crystal	symmetry	system	method	remark	result	lab value
rhombohedral ordered Mg₀.₅Zn₀.₅S₀.₅Se₀.₅	R3m	-1.5% biaxial strain in the (10-10) plane	HSE06	-	calculated Eg 2.73 eV	-
cubic LiRu₂Si	Fm3̄m	-	r²SCAN	-	enthalpy of formation -0.34 eV atom⁻¹	-
monoclinic BiAlS₃	P2₁/m	-	r²SCAN	-	lowest optical phonon frequency at Γ (imaginary shown as negative) 43.36 cm-1; directionally averaged lattice thermal conductivity κL at 300 K 3.347 W/m·K; Tr(κL)/3 at 300 K with zero isotopic mass variance 3.356 W/m·K	-
rhombohedral ordered Cd₀.₄Zn₀.₆Te	R3m	-	Stillinger-Weber (force field)	-	GH 20.64 GPa; Young's modulus (Voigt–Reuss–Hill average) 54.34 GPa; C11 84.32 GPa; C12 37.96 GPa; C13 31.63 GPa; C33 75.23 GPa	-
rhombohedral V₂O₃	-	-3% biaxial strain in the (10-10) plane	PBEsol	-	lowest optical phonon frequency at Γ (imaginary shown as negative) 202.5 cm-1	-
MgSe	P42/mnm	-	PBEsol+D4	doubtful: the cell's symmetry or starting geometry may have kept it from a lower structure	⟨ε∞⟩ 4.560	MgSe (rock-salt, Fm-3m): electronic permittivity 5.95
MgCd3SeTe3	R3m	+3.6% shear strain between [11-20] and [0001]	HSE06	-	calculated Eg 1.62 eV	-
tetragonal BeCdSe₂	I4̄2d	-	r²SCAN	-	enthalpy of formation -0.82 eV atom⁻¹	-
rhombohedral RbScTe₂	R3̄m	-	PBEsol	-	electron band mass 0.56 m_0	-
hexagonal BaRh₂Zn₃	P6/mmm	-	r²SCAN	-	average DOS within approximately ±0.2 eV of the Fermi level 0.241 states/eV per atom	-
orthorhombic In₃Ga₂AlP₆	C222	-	WC	-	V/N 23.1 A^3/atom	-
orthorhombic LaGe₅	Immm	+2.25% biaxial strain in the (100) plane	LDA	-	V/N 20.8 A^3/atom	-
MgSiO3	R3c	-	PBEsol	-	harmonic mean of the directional hole effective masses 1.759 m_0; GH 149.3 GPa; Young's modulus (Voigt–Reuss–Hill average) 369.3 GPa; C11 475.3 GPa; C12 158.7 GPa	MgSiO3 (bridgmanite, Pnma): shear modulus 184.2 GPa; MgSiO3 (phase not stated): Young's modulus 90 GPa (ceramic)
InGaSTe	P-3m1	-	vdW-DF3-opt2	-	V/N 28.1 A^3/atom	-
MgZn2O3	I4/mmm	+0.8% biaxial strain in the (001) plane	r²SCAN	-	strain energy 0.983 meV/atom; average in-plane stress (tensile positive) 2.083 GPa	-
tetragonal YAgNiB₂C	I4̄m2	-	r²SCAN	-	V/N 12.2 A^3/atom	-